Simulation summary

Within r2SCAN, ordered Zr₀.₂₅Ti₀.₇₅ (P6/mmm, #191) is found to have a largest atomic moment of 0.84 μB, a magnetisation of 0.00 T, a size of the spin polarisation at Fermi level of 0.00 % and a lead of parallel spins over the best other order of -16 meV per magnetic atom.

Fe₂Pd (P4/mmm, #123) was studied in r2SCAN, where its volume equals 13.1 Å³/atom.

Cu₂O₄W (P1̄, #2) was studied in Boltzmann equation in r²SCAN, where its mean lattice thermal conductivity at 300 K by the Boltzmann equation in r2SCAN equals 1.20 W/(m K), its lattice thermal conductivity in its worst direction at 300 K by the Boltzmann equation in r2SCAN equals 0.72 W/(m K), its ratio of the best direction's lattice thermal conductivity to the worst's at 300 K by the Boltzmann equation in r2SCAN equals 2.32, its mean width of the phonons, as a share of their frequency, at 300 K by the Boltzmann equation in r2SCAN equals 3.79 % and its share of the lattice thermal conductivity that is tunnelling between modes at 300 K by the Boltzmann equation in r2SCAN equals 30.15 %.

GeNbRh (F4̄3m, #216) was studied in HSEsol, where its volume equals 16.9 Å³/atom.

C₅MnN₂Si₆ (I4̄m2, #119) was studied in r2SCAN, where its formation energy equals -0.48 eV/atom.

Within r²SCANh, chalcopyrite ZnGeAs2 (I-42d) is found to have a calculated band gap of 1.13 eV. Experiment gives it a band gap of 1.15 eV (chalcopyrite, 300 K).

Within PBEsol, Ca₂N₄Sc₃ (R3̄m, #166) is found to have a formation energy of -1.59 eV/atom.

Within r²SCAN+U, Bi₃Cr₃Fe₂O₁₆Pb₄ (Cm, #8) is found to have a bulk modulus of 78 GPa.

Within r2SCAN, BeGa₂GeN₄ (Pmn2₁, #31) is found to have a volume of 10.3 Å³/atom.

Within r2SCAN, Co₂S₄Zn(110) surface (Fd3̄m, #227) (ISPIN = 1) is found to have a surface energy of 1.10 J/m2.

SbSn₄Te₇ (P3̄m1, #164) was studied in r²SCAN+rVV10, from the Fermi surface, where its mean plasma frequency equals 2.53 eV.

Within r2SCAN, Tm8CAs6 (Fm-3m) is found to have a shear modulus of 57 GPa and a Young's modulus of 140 GPa.

HfO₄Sn₂ (P4₂/mbc, #135) (temperature: 900, bands: hse06, carriers: holes, doping: 19) was studied in phonons at Γ and the response to a field (r²SCAN), where its static permittivity, as AMSET was given it equals 15.9 and its polar phonon's effective energy equals 56 meV.

Cs6Ti2O7 (P21/c) (temperature: 300) was studied in Boltzmann equation in r²SCAN, where its mean width of the phonons, as a share of their frequency, at 300 K by the Boltzmann equation in r2SCAN equals 9.67 %.

Within r2SCAN, SiC4 (Pn-3m) (temperature: 300) is found to have a lattice thermal conductivity in its best direction at 300 K by the Boltzmann equation in r2SCAN of 4.75 W/(m K), a mean lattice thermal conductivity with one isotope of each element at 300 K by the Boltzmann equation in r2SCAN of 4.76 W/(m K), a share of the heat-carrying phonons' scattering that is by four-phonon collisions at 300 K by the Boltzmann equation in r2SCAN of 56.1 %, a free path beyond which half of the heat is carried at 300 K by the Boltzmann equation in r2SCAN of 4.0 nm, a lattice thermal conductivity along a at 300 K by the Boltzmann equation in r2SCAN of 4.75 W/(m K) and a lattice thermal conductivity along b at 300 K by the Boltzmann equation in r2SCAN of 4.75 W/(m K).

orthorhombic Ba₂Cu₃LaO₇ was studied in r²SCAN, for the best-conducting or the mean polarisation (remark: above a zero of ε1 at 0.81 eV that is too damped to count), where its energy of the lowest plasmon for the best-conducting or the mean polarisation equals 22.35 eV.

Within r²SCAN+rVV10, BrHfS (R3m, #160) is found to have a bulk modulus of 43 GPa.

Within r²SCAN+U, CuHgO₂ (P2₁/c, #14) is found to have a density of 9.47 g/cm³ and an energy above competing phases of 42 meV/atom.

Within r2SCAN, MgN₂Sc (R3̄m, #166) is found to have a volume of 11.0 Å³/atom.

Cr₃Hf₄Na₂O₂₄Si₃ (P1, #1) was studied in r2SCAN, where its density equals 4.07 g/cm³ and its cohesive energy equals 6.09 eV/atom.

LiNbO₃ (P31c, #159) was studied in HSE06, where its calculated least direct gap equals 4.64 eV and its density equals 4.66 g/cm³. In experiments on LiNbO3 (R3c), the smallest direct gap is 3.9 eV (single crystal, 298 K, direct transition) and the density is 4.6 g/cm³.

Within PBEsol, ZrSiSe (P4/nmm) is found to have a net magnetic moment of 0.00 μB/atom.

ScAlO3 (R-3) was studied in G0W0@r²SCAN, where its calculated least direct gap by G0W0 with spin-orbit coupling equals 7.65 eV and its calculated excess of the least direct gap over the band gap by G0W0 with spin-orbit coupling equals 0.10 eV.

CsS₃ScZn (Cmcm, #63) was studied in PBEsol, where its shear modulus equals 23 GPa and its Young's modulus equals 57 GPa.

Within r2SCAN, MnS(112̄0) surface (P6₃/mmc, #194) is found to have a surface energy of 0.63 J/m2.

Within HSE06, F₃P (P6₃mc, #186) is found to have a calculated band gap of 7.33 eV.

COsRe₂ (P6̄m2, #187) was studied in r2SCAN, where its net magnetic moment equals 0.00 μB/atom.

Within r2SCAN, MgInAlS4 (Imma) is found to have a formation energy of -1.19 eV/atom.

CaBi2Ta2O9 (C2/m) was studied in r²SCAN+rVV10, where its formation energy equals -2.62 eV/atom.

CdGaAsS (Pca21) was studied in r²SCAN+rVV10, where its formation energy equals -0.59 eV/atom.

Within r2SCAN, Pb2YRuO6 (C2/m) is found to have a bulk modulus of 142 GPa.

Within r2SCAN, In₃NaS₅(010) surface (Pbam, #55) is found to have a surface energy of 0.24 J/m2.